When the etch step (*N)2(*NH)SiF + HF(g) + HF(g) → (*N)(*NH)SiF2 + *NH + HF(g) (HF breaking the Si-N back bond (to *N), with a second HF as the proton's relay) on β-Si$_3$N$_4$(0001) slab capped with 6.0 OH/nm² and 6.0 NH/nm² (A$_{cell}$ = 1.50 nm²) is calculated with transition-state theory on rev-vdW-DF2//r²SCAN+rVV10 (remark: r2SCAN+rVV10 missed its lab check on barriers; the surface is metastable, as it has a lower form), the log base 10 of the per-second reaction rate constant of the adsorbed species at 25 °C is -7.5, the log base 10 of the per-second reaction rate constant of the adsorbed species at 250 °C is 0.7 and the log base 10 of the per-second reaction rate constant of the adsorbed species at 600 °C is 5.1.
When the reaction C2H4(g) → C2H4* (addition to dangling bonds; one C atom bonds to each site) at the two atoms of the upper terrace's last dimer (bare Si and bare Si) on otherwise H-saturated Si(001)(2×1) containing rebonded SB steps (in-plane supercell area 4.73 nm²) is calculated with transition-state theory on HSE06-D3(BJ)//r²SCAN+rVV10 with a ωB97M-V cluster correction (remark: r2SCAN+rVV10 missed its lab check on barriers), the log10[k(800 °C)/s⁻¹], starting from the adsorbed state is 11.9 and the log10[k(1000 °C)/s⁻¹], starting from the adsorbed state is 12.0.
When the reaction O-WCl4* + N2H4 → O-WCl3(NHNH2)* + HCl (co-reactant's ligand exchange; following O-H* + WCl5 → O-WCl4* + HCl; the grafted W is bonded to one O and one OH of the surface) on α-cristobalite SiO$_2$(101) terminated by 4.9 non-geminal single silanol groups per nm² (in-plane supercell area 1.63 nm²) is calculated with transition-state theory on r²SCAN+rVV10 (remark: this method missed its lab check on barriers; the products lie above the transition state; the saddle may be that of another motion), the log10[k(100 °C)/s⁻¹], starting from the adsorbed state is -3.3, the log10[k(200 °C)/s⁻¹], starting from the adsorbed state is 0.1, the log10[k(300 °C)/s⁻¹], starting from the adsorbed state is 2.4 and the log10[k(400 °C)/s⁻¹], starting from the adsorbed state is 4.0.
When the ligand transfer F* + B(CH3)3 → CH3* + BF(CH3)2, which hands CH3 to a top Al atom (originally bonded to 4 F and 2 O) on a-AlOF (1.39 nm² slab cell) is calculated with transition-state theory on rev-vdW-DF2//r²SCAN+rVV10 (remark: r2SCAN+rVV10 missed its lab check on barriers; one site of one small amorphous model; the starting site has a lower form), the log10 of the kinetic constant in s⁻¹ for the adsorbed molecule passing over the barrier at 150 °C is -5.0, the log10 of the kinetic constant in s⁻¹ for the adsorbed molecule passing over the barrier at 250 °C is -1.8 and the log10 of the kinetic constant in s⁻¹ for the adsorbed molecule passing over the barrier at 350 °C is 0.5.
When the reaction O-H* + Sb(NMe2)3 → O-Sb(NMe2)2* + HNMe2 (first ligand exchange) on hydroxylated monoclinic HfO2(-111), with 2.3 terminal OH and 2.3 bridging OH per nm² (1.31 nm² cell) is calculated with transition-state theory on HSE06-D3(BJ)//r²SCAN+rVV10 (remark: r2SCAN+rVV10 missed its lab check on barriers; the barrier may be largely the molecule's release from another site), the log10[k(100 °C)/s⁻¹], starting from the adsorbed state is 8.5, the log10[k(200 °C)/s⁻¹], starting from the adsorbed state is 9.4, the log10[k(300 °C)/s⁻¹], starting from the adsorbed state is 10.0 and the log10[k(400 °C)/s⁻¹], starting from the adsorbed state is 10.4.
When the ligand transfer F* + SiCl4 → Cl* + SiFCl3, which hands Cl to a top Ga atom (originally bonded to 3 N and 3 F) on GaN(0001):F (3 F per 4 top Ga) (1.40 nm² slab cell) is calculated with transition-state theory on ωB97M-V//r²SCAN+rVV10 (remark: r2SCAN+rVV10 missed its lab check on barriers; a higher saddle may lie on the way; a lower path may exist; other bonds change too; the polar slab has an unscreened field), the log10 of the kinetic constant in s⁻¹ for the adsorbed molecule passing over the barrier at 150 °C is 9.8, the log10 of the kinetic constant in s⁻¹ for the adsorbed molecule passing over the barrier at 250 °C is 10.2 and the log10 of the kinetic constant in s⁻¹ for the adsorbed molecule passing over the barrier at 350 °C is 10.4.
We ran transition-state theory on rev-vdW-DF2//r²SCAN+rVV10 on the reaction O-H* + SiH2Cl2 → O-SiH2Cl* + HCl (first ligand exchange) on Ge(100)-2×1 covered by OH and H (one each per dimer), same-side OH arrangement along the dimer row (in-plane supercell area 1.28 nm²) (remark: r2SCAN+rVV10 missed its lab check on barriers) and found that its log10[k(300 °C)/s⁻¹], starting from the adsorbed state is 10.5 and its log10[k(400 °C)/s⁻¹], starting from the adsorbed state is 10.9.
When the reaction OH* + H2O2 → OOH* + H2O (surface group's replacement) on amorphous InGaZnO4 with 6.9 OH per nm² (1.16 nm² cell) is calculated with transition-state theory on rev-vdW-DF2//r²SCAN+rVV10 (remark: not checked against measurements; a higher saddle may lie on the way; one patch of a glass that a learned potential made; the products lie above the transition state), the base-10 log of the elementary-step rate constant, in s⁻¹, from the adsorbed initial state at 400 °C is 7.7.
When the etch step *Ga + *OH + HCl(g) → *Ga-Cl + H2O(g) (HCl turning OH into H2O) on OH/H-terminated GaAs(110) (OH on every top Ga, H on every top As) (1.35 nm² slab cell) is calculated with transition-state theory on r²SCAN+rVV10 (remark: not checked against measurements; a higher saddle may lie on the way; the saddle covers only a later part of the step; the surface is metastable, as it has a lower form), the log10 of the rate constant in reciprocal seconds for surmounting the barrier from the start of the path, at 25 °C is 11.0, the log10 of the rate constant in reciprocal seconds for surmounting the barrier from the start of the path, at 250 °C is 11.7 and the log10 of the rate constant in reciprocal seconds for surmounting the barrier from the start of the path, at 600 °C is 12.1.